Within PET-MAD-S 1.6 (machine-learned potential), Ag5AuInSn (space group I212121) is found to have a bulk modulus K of 78 GPa.

Within r2SCAN, Ga2Al2AsP3 (space group Fmm2) is found to have a bulk modulus K of 85 GPa.

MgCd2Zn3O6 (space group P3m1) was studied in MACE-MPA-0 (machine-learned potential), where its bulk modulus K equals 104 GPa.

Within EAM (force field), WAu7 (space group Im-3m) is found to have a bulk modulus K of 172 GPa.

Within PBEsol, CaLa (space group Pm-3m) is found to have a bulk modulus K of 25 GPa.

Cs4SnTeS3 (space group R3m) was studied in PET-OMAD-S (machine-learned potential), where its bulk modulus K equals 11 GPa.

Sn2SiGeO8 (space group P1) was studied in SevenNet-0 (machine-learned potential), where its bulk modulus K equals 22 GPa.

SrCaSn2O6 (space group Fm-3m) was studied in revPBE, where its bulk modulus K equals 138 GPa.

Ta4Nb2N3 (space group C2/m) was studied in SevenNet-0 (machine-learned potential), where its bulk modulus K equals 299 GPa.

Within GFN1-xTB (tight binding), zinc-blende SiSn is found to have a bulk modulus K of 64 GPa.

Within PBEsol, CrHf2CN2 (space group P3m1) is found to have a bulk modulus K of 252 GPa.

Within PET-MAD-S 1.6 (machine-learned potential), Ga4SbAs3 (space group P-43m) is found to have a bulk modulus K of 59 GPa.